Computed values

Cd<sub>2</sub>TiSnO<sub>6</sub> in R3, +1.6% biaxial strain in the (0001) plane, other dimensions held | DFT-LDA | computed minimum direct band gap: 2.013 eV
TiMoSe<sub>4</sub> in P-6m2, -1% uniaxial strain along [0001] | PBE+D3(BJ) | strain energy E<sub>s</sub>: 0.538 meV/atom | applied uniaxial stress (σ > 0 for tension): -0.636 GPa
cubic perovskite BTO, +2% biaxial strain in the (001) plane | DFT (PBEsol) (remark: doubtful) | m<sub>h</sub>* (harmonic average over directions): 1.157 mₑ
LiSbSe2 in R-3m | PBE+D3 | volume: 22.8 Å^3/atom
W<sub>2</sub>MoO<sub>9</sub> in Cmmm, +3.38% shear strain between [010] and [100] | DFT (PBEsol) | strain energy E<sub>s</sub>: 7.655 meV/atom | shear stress component: 4.811 GPa
Ti<sub>2</sub>N<sub>2</sub>S in Cmc2<sub>1</sub> | DFT (PBEsol) | density: 2.931 g/cm³ | mean nearest-neighbor separation: 1.969 Å | a: 11.29 Å | b-axis length: 5.902 Å | lattice constant c: 5.298 Å | average distance from the S site to its 2 nearest neighbors: 2.280 Å
ScGa<sub>2</sub>AlO<sub>6</sub> in Cm, at 5 GPa | DFT (PBE) | effective mass of electrons: 0.35 mₑ
Zn5S4Te in I-4m2 | LAK | m<sub>h</sub>* (harmonic average over directions): 0.474 mₑ
Ga<sub>3</sub>Se<sub>2</sub>S in Cm | PBE+D2 | computed electronic band gap: 1.04 eV
CdZnSe<sub>2</sub> in R3m | DFT (PBEsol) (remark: without LO-TO splitting) | maximum zone-center phonon frequency (no LO-TO splitting): 211 cm^-1
Al2B2N3P in Cm | DFT (PBEsol) | electronic DOS in a window of about ±0.2 eV centered on the Fermi energy: 0.132 states/eV per atom
MgGeO2 in P4mm | rev-vdW-DF2 | a: 3.774 Å | lattice constant c: 4.363 Å | density: 3.445 g/cm³ | mean nearest-neighbor separation: 2.001 Å
BaSrTi<sub>2</sub>O<sub>6</sub> (BST50) in Amm2, on the lattice of BaSrZr2O6 | r2SCAN meta-GGA | m<sub>h</sub>* (harmonic average over directions): 1.458 mₑ
cubic PbZrO3 in Pm-3m | PET-OMat-S (machine-learned potential) | longitudinal sound speed in the polycrystalline material: 5.748 km s⁻¹ | v<sub>t</sub> (polycrystal): 3.150 km s⁻¹ | θ<sub>D</sub> from the mean sound velocity: 427.1 K
CaCd<sub>2</sub>P<sub>2</sub> in P-3m1, +0.8% uniaxial strain along [11-20] | DFT (PBEsol) | mean ε<sub>trans</sub>: -0.209 %
Be<sub>3</sub>CoO<sub>4</sub> in I-42m | r2SCAN meta-GGA | volume: 7.9 Å^3/atom
MnFeCo in I4mm, -2% uniaxial strain along [110] | vdW-DF-cx (remark: doubtful) | volume: 10.2 Å^3/atom
ZnSnO<sub>2</sub> in P4/nmm | DFT-LDA | effective mass of electrons: 0.31 mₑ
Zr<sub>2</sub>CN in P4/mmm, +2.25% uniaxial strain along [100] | r2SCAN meta-GGA (remark: without LO-TO splitting) | maximum zone-center phonon frequency (no LO-TO splitting): 517 cm^-1
Sn<sub>2</sub>NCl in R-3m | DFT-LDA | volume: 19.5 Å^3/atom
Ba₂TiMoO₆ in P4/mmm, -1.5% biaxial strain in the (001) plane, other dimensions held | DFT (PBE) | mean nearest-neighbor separation: 2.152 Å | smallest first-neighbour distance of molybdenum: 1.983 Å | maximum distance from Mo to its first-shell neighbors: 2.055 Å
HfTaC<sub>2</sub> in R-3m, -1.5% biaxial strain in the (0001) plane | MACE-MPA-0 (machine-learned potential) | strain energy E<sub>s</sub>: 11.44 meV/atom | average in-plane stress (σ<sub>xx</sub> + σ<sub>yy</sub>)/2 (tensile > 0): -10.58 GPa
HfZr<sub>4</sub>TiN<sub>6</sub> in Cm, -3.6% biaxial strain in the (100) plane | DFT (PBEsol) | electronic DOS in a window of about ±0.4 eV centered on the Fermi energy: 0.289 states/eV per atom
Fe<sub>2</sub>CoNiB<sub>4</sub> in Pm | DFT (PBE) | ΔH<sub>f</sub>: -0.36 eV atom⁻¹
TaNbN2 in P3m1, at 5 GPa | r2SCAN meta-GGA | electronic DOS in a window of about ±0.4 eV centered on the Fermi energy: 0.265 states/eV per atom
CsCoMo<sub>2</sub>O<sub>8</sub> in P-1 | PBE+U | largest atomic spin magnetic moment: 3.140 Bohr magnetons
Si<sub>5</sub>GeN<sub>8</sub> in Cc, +2% biaxial strain in the (001) plane | DFT (PBEsol) (remark: doubtful) | m<sub>h</sub>* (harmonic average over directions): 1.300 mₑ
NiCuAl in Cm, +1.2% uniaxial strain along [001] | MACE-MPA-0 (machine-learned potential) | volume: 12.3 Å^3/atom
LuNbO4 in P-4m2 | DFT (PBE) | m<sub>h</sub>* (harmonic average over directions): 1.480 mₑ
WMoO<sub>6</sub> in P2<sub>1</sub>/m, +1% biaxial strain in the (001) plane | DFT-LDA | strain energy E<sub>s</sub>: 2.412 meV/atom | average in-plane stress (σ<sub>xx</sub> + σ<sub>yy</sub>)/2 (tensile > 0): 2.854 GPa
Hg<sub>4</sub>Cr<sub>2</sub>As<sub>3</sub>I<sub>3</sub> in Pm | PET-OMat-S (machine-learned potential) | volume: 33.2 Å^3/atom
Zr<sub>3</sub>Te<sub>2</sub>S in R32, +0.8% biaxial strain in the (0001) plane | PET-OMat-S (machine-learned potential) (remark: without LO-TO splitting) | maximum zone-center phonon frequency (no LO-TO splitting): 239 cm^-1